{"formula": "Sc2InAl2N5", "sg": "P-1", "xc": "SevenNet-l3i5+D3(BJ) (machine-learned potential)", "Hill-averaged shear modulus G_H [GPa]": 121.2, "Hill-averaged Young's modulus [GPa]": 303.3, "Voigt-Reuss-Hill Poisson ratio ν_VRH": 0.252, "v_L (polycrystal) [km/s]": 8.385, "isotropic aggregate V_S [km/s]": 4.829, "elastic-constant Debye temperature T_D [K]": 728.9}
{"formula": "hafnium disulfide", "sg": "P4_2/nmc", "xc": "HISS", "m_e* [m0]": 0.43}
{"formula": "iron(III) bromide", "sg": "R-3", "case": "at 0.5 GPa", "xc": "DFT-LDA", "magnetization M [μ_B/atom]": 0.00}
{"formula": "Fe2MnNi", "sg": "Fm-3m", "xc": "revTPSS", "electronic density of states near the Fermi level (within about 0.2 eV) [states/eV per atom]": 1.139, "Fermi velocity averaged over the Fermi surface [10⁵ m/s]": 1.662, "spin polarization ratio near the Fermi energy [%]": -12.25, "maximum spin magnetic moment on a single atom [Bohr magnetons]": 2.715}
{"formula": "Al3N2As", "sg": "I-4m2", "case": "-1.5% biaxial strain in the (001) plane", "xc": "TM", "electronic density of states near the Fermi level (within about 0.2 eV) [states/eV per atom]": 0.138, "strain energy [meV atom⁻¹]": 1.215, "mean in-plane stress (negative in compression) [GPa]": -0.692}
{"formula": "In3GaNSb3", "sg": "Pm", "xc": "optB88-vdW", "electronic density of states near the Fermi level (within about 0.2 eV) [states/eV per atom]": 0.140}
{"formula": "Hf2Co3Si4", "sg": "P-3m1", "xc": "PET-OMat-S (machine-learned potential)", "formation energy [eV atom⁻¹]": -0.38}
{"formula": "1T-PtSe2", "sg": "P-3m1", "case": "+2.25% biaxial strain in the (0001) plane", "xc": "DFT-LDA", "remark": "without LO-TO splitting", "highest optical phonon frequency at Γ [cm⁻¹]": 214}
{"formula": "Ba2MnTeO6", "sg": "P4/mmm", "xc": "r2SCAN meta-GGA", "length of lattice vector a [Å]": 4.064, "length of lattice vector c [Å]": 8.403, "ρ [g/cc]": 6.619, "average nearest-neighbour interatomic distance [Å]": 2.167}
{"formula": "HgIn4P4Se", "sg": "R3m", "xc": "PET-OMat-S (machine-learned potential)", "bulk elastic modulus [GPa]": 55}
{"formula": "CrV2ZnN", "sg": "P4/mmm", "xc": "GGA-PBEsol", "remark": "without LO-TO splitting", "highest optical phonon frequency at Γ [cm⁻¹]": 780}
{"formula": "Mg3Y3AgCuZn", "sg": "P-6", "xc": "HSE06 hybrid DFT", "calculated energy band gap [eV]": 0.00}
{"formula": "Co3Ni4", "sg": "I4/mmm", "xc": "r2SCAN meta-GGA", "calculated energy band gap [eV]": 0.00}
{"formula": "CoNiGe2Si2", "sg": "R3m", "case": "at 2.5 GPa", "xc": "WC", "calculated energy band gap [eV]": 0.00}
{"formula": "MgSc2Fe", "sg": "P4/mmm", "case": "+2% biaxial strain in the (001) plane, other dimensions held", "xc": "HSE12", "lowest zone-center optical phonon frequency (negative if imaginary) [cm⁻¹]": 165.1}
{"formula": "Rb2SrSn2S4", "sg": "C2/m", "case": "+1% biaxial strain in the (001) plane", "xc": "HSE06 hybrid DFT", "calculated direct band gap [eV]": 1.499, "strain energy [meV atom⁻¹]": 0.789, "mean in-plane stress (negative in compression) [GPa]": 0.450}